Computed values

Within PET-OMAD-S+D3(BJ) (machine-learned potential), Ga3InSc2N6 (#164) is found to have an elastic constant C44 of 96.21 GPa, a Poisson's ratio (Hill average) of 0.278, a longitudinal speed of sound in a polycrystal of 7.387 km/s, a transverse speed of sound in a polycrystal of 4.099 km/s and an elastic Debye temperature of 625.1 K. SnBaRb2I6 (#146) was studied in HSE06 hybrid DFT, where its elastic constant C44 equals 5.90 GPa, its highest zone-centre vibration of the computed cell equals 102.6 cm⁻¹, its Poisson's ratio (Hill average) equals 0.357, its longitudinal speed of sound in a polycrystal equals 2.234 km/s, its transverse speed of sound in a polycrystal equals 1.053 km/s and its elastic Debye temperature equals 94.73 K. Within MACE-MPA-0 (machine-learned potential), SnCdCuAgTe4 (#82) is found to have an elastic constant C44 of 17.65 GPa, a Poisson's ratio (Hill average) of 0.350, a longitudinal speed of sound in a polycrystal of 3.072 km/s, a transverse speed of sound in a polycrystal of 1.474 km/s and an elastic Debye temperature of 153.8 K. Within DFT (PBEsol), Zr4B2SbS (P-6m2) is found to have an elastic constant C44 of 114.4 GPa, a Poisson's ratio (Hill average) of 0.225, a longitudinal speed of sound in a polycrystal of 6.395 km/s, a transverse speed of sound in a polycrystal of 3.809 km/s and an elastic Debye temperature of 486.1 K. YCr2Ga2C (P4/mmm) was studied in PET-OMat-S (machine-learned potential), where its elastic constant C44 equals 82.71 GPa, its Poisson's ratio (Hill average) equals 0.226, its longitudinal speed of sound in a polycrystal equals 6.233 km/s, its transverse speed of sound in a polycrystal equals 3.707 km/s and its elastic Debye temperature equals 499.8 K. CuZnSr2As2 (#187) was studied in PET-MAD-S 1.6 (machine-learned potential), where its elastic constant C44 equals 32.99 GPa, its Poisson's ratio (Hill average) equals 0.232, its longitudinal speed of sound in a polycrystal equals 4.232 km/s, its transverse speed of sound in a polycrystal equals 2.501 km/s and its elastic Debye temperature equals 288.8 K. In5Ga2P3As4 (R3m) was studied in PET-MAD-S 1.6 (machine-learned potential), where its elastic constant C44 equals 27.60 GPa, its Poisson's ratio (Hill average) equals 0.287, its Vickers hardness (empirical estimate) equals 4.574 GPa, its longitudinal speed of sound in a polycrystal equals 4.453 km/s, its transverse speed of sound in a polycrystal equals 2.435 km/s and its elastic Debye temperature equals 274.0 K. Mo3Ta4 (#139) was studied in EAM (force field), where its elastic constant C44 equals 96.15 GPa, its Poisson's ratio (Hill average) equals 0.327, its longitudinal speed of sound in a polycrystal equals 4.775 km/s, its transverse speed of sound in a polycrystal equals 2.423 km/s and its elastic Debye temperature equals 315.0 K. Ga7P5Sb2 (#160) was studied in DFT (PBEsol), where its elastic constant C44 equals 37.21 GPa, its Poisson's ratio (Hill average) equals 0.261, its Vickers hardness (empirical estimate) equals 6.037 GPa, its longitudinal speed of sound in a polycrystal equals 5.130 km/s, its transverse speed of sound in a polycrystal equals 2.916 km/s and its elastic Debye temperature equals 342.6 K. Cd3BeS2Te2 (R3m) was studied in PET-OMAD-S (machine-learned potential), where its elastic constant C44 equals 14.71 GPa, its Poisson's ratio (Hill average) equals 0.348, its longitudinal speed of sound in a polycrystal equals 3.792 km/s, its transverse speed of sound in a polycrystal equals 1.830 km/s and its elastic Debye temperature equals 206.3 K. Hg3BeTe4 (#156) was studied in SevenNet-0 (machine-learned potential), where its elastic constant C44 equals 7.78 GPa, its Poisson's ratio (Hill average) equals 0.388, its longitudinal speed of sound in a polycrystal equals 2.689 km/s, its transverse speed of sound in a polycrystal equals 1.151 km/s and its elastic Debye temperature equals 121.1 K. Sc3MgGa2 (P4/mmm) was studied in PET-OMAD-S (machine-learned potential), where its elastic constant C44 equals 65.53 GPa and its Poisson's ratio (Hill average) equals 0.277.